- TiPt2Se6 (P-3m1), at 2 GPa: r2SCAN+D3(BJ) (remark: without LO-TO splitting) highest optical phonon frequency at Γ 302 cm-1
- Ir1 K1 S2 (No. 166): PET-MAD-S 1.6+D3(BJ) (machine-learned potential) (remark: without LO-TO splitting) highest optical phonon frequency at Γ 317 cm-1
- CsYBiH (P3m1), on the lattice of CsInBiH: PET-MAD-S 1.6 (machine-learned potential) (remark: without LO-TO splitting) highest optical phonon frequency at Γ 1326 cm-1
- Zr3ZnGa3Ge2 (P-62m): GGA-PBEsol (remark: without LO-TO splitting) highest optical phonon frequency at Γ 233 cm-1
- K1 S2 Tl1 (No. 187): GGA-PBEsol (remark: without LO-TO splitting) highest optical phonon frequency at Γ 473 cm-1
- RbBrF (I4/mmm), on the lattice of RbIF: r²SCAN (remark: without LO-TO splitting) highest optical phonon frequency at Γ 256 cm-1
- NbVMo2 (Fm-3m): MACE-MPA-0 (machine-learned potential) (remark: without LO-TO splitting) highest optical phonon frequency at Γ 235 cm-1
- B2 Ba1 O6 Y1 (No. 148): r²SCAN (remark: without LO-TO splitting) highest optical phonon frequency at Γ 1248 cm-1
- C49 TiSi2 (Cmcm), -2% biaxial strain in the (100) plane: HSE06 (remark: without LO-TO splitting) highest optical phonon frequency at Γ 493 cm-1
- Cd2 Hg1 Se4 Zn1 (No. 115): r²SCAN (remark: without LO-TO splitting) highest optical phonon frequency at Γ 204 cm-1
- As2 Sr1 (No. 11): MACE-MPA-0 (machine-learned potential) (remark: without LO-TO splitting) highest optical phonon frequency at Γ 191 cm-1
- Al1 In1 K2 O4 (No. 10): GGA-PBEsol (remark: without LO-TO splitting) highest optical phonon frequency at Γ 544 cm-1
- Ag2 Ca1 Te2 (No. 164): WC (remark: without LO-TO splitting) highest optical phonon frequency at Γ 179 cm-1
- Br4 Ca1 Cs1 Rb1 (No. 107): GGA-PBEsol (remark: without LO-TO splitting) highest optical phonon frequency at Γ 226 cm-1
- Ga2 Hg2 O5 (No. 160): GGA-PBEsol (remark: without LO-TO splitting) highest optical phonon frequency at Γ 598 cm-1
- Mo1 Se4 Ta1 (No. 187): r2SCAN+D3(BJ) (remark: without LO-TO splitting) highest optical phonon frequency at Γ 344 cm-1